{"formula": "trigonal NaSnGaF6", "sg": "P312, trigonal", "case": "neutral Cu interstitial, relative to the pure elements, supercell of 27 atoms", "xc": "WC", "remark": "doubtful: it includes the strain energy of another functional's geometry", "formation energy [eV]": 3.20}
{"formula": "Be2Ru", "sg": "P63/mmc", "case": "(10-10) surface, 7.5 Å film", "xc": "HSE03", "density of states within about 0.2 eV of the Fermi level [states/eV per atom]": 0.484}
{"formula": "Ti3ZnN", "sg": "P63/mmc", "case": "(10-10) surface, 4.9 Å film", "xc": "PBEsol", "density of states within about 0.2 eV of the Fermi level [states/eV per atom]": 1.341}
{"formula": "Cs2HfBrI5", "sg": "I4mm", "case": "S substituting for Br, 1 in 4", "xc": "r²SCAN+rVV10", "remark": "doubtful: it includes the strain energy of another functional's geometry", "substitution energy [eV]": 2.39}
{"formula": "rhombohedral Cu2Ti3CrS8", "sg": "R-3m, rhombohedral", "case": "Te-on-S substitution (next to 1 Cu and 3 Ti), substituted fraction x = 1/16", "xc": "LDA", "remark": "not the ground state; doubtful: it includes the strain energy of another functional's geometry", "substitution energy [eV]": 2.04}
{"formula": "tetragonal Nb4ZnSi", "sg": "P4/mcc, tetragonal", "xc": "HSE06", "density of states within about 0.4 eV of the Fermi level [states/eV per atom]": 0.539}
{"formula": "tetragonal Tl2SeBr6", "sg": "I4/m, tetragonal", "xc": "DSH", "theoretical widest gap near the Fermi level [eV]": 3.233, "theoretical gap between filled and empty levels [eV]": 3.233}
{"formula": "monoclinic ZrMoWO8", "sg": "Cc, monoclinic", "xc": "HSE06", "onset of strong absorption (10 per μm) [eV]": 4.839, "reflectance at 589 nm [%]": 14.12, "refractive index at 589 nm": 2.204, "extinction coefficient at 589 nm": 0.000, "refractive index at 193 nm": 2.583, "extinction coefficient at 193 nm": 1.184}